DFT results

compound & space group & case & theory & remark & result & expt. \\
\hline
hafnium tantalum niobium carbide (HfTaNb$_{2}$C$_{4}$) & P4mm, #99 & - & DFT-r2SCAN & - & near-Fermi-level density of states (DOS, window half-width ≈ 0.4 eV) 0.300 states/eV per atom & - \\
Al$_{2}$B$_{3}$P$_{5}$ & Cm, #8 & (010) face, 3.4 Å film & DFT (LDA) & - & electron affinity (EA) 4.4 eV & - \\
scandium indium gallium nitride (Sc$_{6}$InGaN$_{8}$) & Immm, #71 & - & DFT-HSE06 & - & calculated bandgap 1.7 eV & - \\
Pb$_{2}$SnSe$_{2}$Te & Imm2, #44 & - & DFT-PBEsol & - & cell parameter a 4.344 Å; length of lattice vector b 6.180 Å; c 13.06 Å; theoretical density 7.751 g/cm3; average nearest-neighbor distance ⟨d$_{NN}$⟩ 3.022 Å; shortest interatomic distance 2.997 Å & - \\
rhodium germanide (RhGe) & - & (001) slab, about 10 Å thick, with Sb for the outermost Ge & DFT-PBE & - & vacuum work function 4.6 eV & - \\
Ta4WC5 & R-3m & O substituting for C (site 2 of 3), 1 in 20 & DFT-PBE & - & near-Fermi-level density of states (DOS, window half-width ≈ 0.4 eV) 0.351 states/eV per atom & - \\
ordered Zr$_{0.5}$Ti$_{0.5}$Si$_{2}$ & F222, #22 & (110) face, 6.4 Å film & DFT-PBEsol & - & surface energy σ 2.2 J/m² & - \\
ordered SnS$_{1.75}$Se$_{0.25}$ & Pm, #6 & - & PBE+D3(BJ) & - & mean interlayer distance 5.838 Å & - \\
LiAl & I41/amd & Ga substituting for Li, under -0.75% of biaxial strain in the (001) plane, 1 in 16 & DFT-PBEsol & - & cell parameter a 4.436 Å; c 6.422 Å; ⟨d⟩ from the doped site to its 8 NNs 2.730 Å; ΔV/V (per-atom volumes) 0.707 % & - \\
Ge$_{2}$Y$_{2}$Te$_{5}$ & P$\bar{3}$m1, #164 & $\mathrm{V_{Te}}^{0}$ (next to 3 Ge and 3 Y), 36-atom cell & HSE06@PBE & - & calculated gap between the highest occupied and lowest unoccupied levels 1.068 eV & - \\
wurtzite-stannite Ag$_{2}$ZnSnS$_{4}$ & - & $\mathrm{Br_{S}}$ (site 1 of 3), 1 in 16 & DFT-r2SCAN & - & cell parameter a 7.916 Å; length of lattice vector b 7.166 Å; c 6.635 Å; ⟨d⟩ from the doped site to its 4 NNs 2.810 Å; ΔV/V (per-atom volumes) 2.433 % & - \\
layered hexagonal AlN & P63/mmc & (11-20) surface, 5.0 Å film & DFT-PBE & - & calculated bandgap 2.0 eV & bulk AlN (2H, P63mc): band gap 6.2 eV (300 K) \\
γ-MgAgSb & - & - & PBE+D3(BJ) & - & near-Fermi-level density of states (DOS, window half-width ≈ 0.2 eV) 0.168 states/eV per atom; Fermi velocity averaged over the Fermi surface 7.316 10⁵ m/s & - \\
CoNiGeSi & P2$_{1}$/m, #11 & (001) face, 5.9 Å film & PET-OMat-S (machine-learned potential) & - & surface energy σ 1.4 J/m² & - \\
Pd & - & (111) face, 6.8 Å film & PET-OMat-S (machine-learned potential) & - & surface energy σ 1.3 J/m² & Pd (fcc, Fm-3m): mean surface energy 2.1 J/m² \\
titanium platinum nickel silicide (Ti$_{2}$PtNiSi$_{2}$) & Pmc2$_{1}$, #26 & - & PET-OMat-S+D3(BJ) (machine-learned potential) & without LO-TO splitting & highest-frequency Γ mode without LO–TO splitting 436 cm⁻¹ & - \\
RuIr & P-3m1 & (10-11) surface, 9.1 Å film & DFT-r2SCAN & doubtful: it includes the strain energy of another functional's geometry & surface energy σ 3.5 J/m² & - \\
tantalum niobium carbide (Ta$_{2}$NbC$_{3}$) & P$\bar{3}$m1, #164 & - & rev-vdW-DF2 & - & calculated bandgap 0.0 eV & - \\
zinc telluride (ZnTe) & - & (110) face, 13.0 Å film & PBE0@PBE & - & calculated bandgap 3.3 eV & bulk ZnTe (F-43m): band gap 2.3 eV (bulk) \\
Mg$_{2}$SnSiN$_{4}$ & I$\bar{4}$, #82 & $\mathrm{V_{Si}}^{0}$, 40-atom cell, from the pure elements & PET-OMat-S (machine-learned potential) & - & E$_{form}$ 11.3 eV & - \\
3R-MoS2 & R3m & sheet, 1 layer & PBE+D3(BJ) & - & conduction-band effective mass 0.47 m_e & - \\
Heusler-type Mn$_{3}$Si & - & - & DFT-PBEsol & doubtful & calculated bandgap 0.0 eV & band gap 0 eV (metallic, no gap) \\
RuRh & R-3m & (11-20) surface, 8.1 Å film & PW91 & - & vacuum work function 4.4 eV & - \\
Sc3Al2N5 & C2/m & - & DFT-PBEsol & - & cell volume per atom 10 A^3/atom & - \\